Computed values

B2AsP (I-42d); HSE06; calculated Eg (direct): 2.05 eV
Bi(N3)3 (bismuth triazide) (P-1); HSE06; calculated Eg (direct): 3.24 eV
MoMg3N4 (Pmn21); HSE06; calculated Eg (direct): 4.33 eV; calculated band gap with SOC: 4.24 eV
Mg5Se4S (Cmc21); HSE06; calculated Eg (direct): 3.73 eV; density: 3.05 g/cc; energy relative to the most stable decomposition products: 5 meV atom⁻¹